| Formula | System | Method | Remark | Effective d33 of a film clamped by its substrate, along the film normal [pm/V] |
|---|---|---|---|---|
| vacancy-compensated La-doped Pca2₁ Hf0.5Zr0.5O2, La on 6.25% of cation sites and vacancies on 1.56% of O sites | coherently strained (001) film, -3% biaxial, disorder represented by one Hf15Zr15La2O63 quasirandom cell, single ferroelectric domain, 1-axis long, 3-axis parallel to the fluorite-referenced polarization | r2SCAN | not checked against measurements; functionals disagree widely | -0.59 |